First-principles data

Formula & Space group & System & Functional & Result \\
\hline
CoPS (cobalt phosphosulfide) & Pmn21 & - & r2SCAN & volume 13.4 Å³ per atom \\
Ba2AuIn3Al4 & P-4m2 & indium-site silicon (Si_{In}) (4-fold site), 6.67% Si doping & PBEsol & density of states N(E) averaged over approximately EF ± 0.4 eV 0.393 states/eV per atom \\